Simulation summary

Calculations on ScZnGaO4 (R3m) (-1.2% isotropic strain within the (0001) plane) with r²SCAN yield an E_strain of 3.522 meV atom⁻¹ and a mean biaxial stress (tension positive) of -4.028 GPa.

With r²SCAN, we obtain for Mo3RuIrPt (Amm2) (-1.2% [001] uniaxial strain) (remark: doubtful) an E_strain of 2.476 meV atom⁻¹.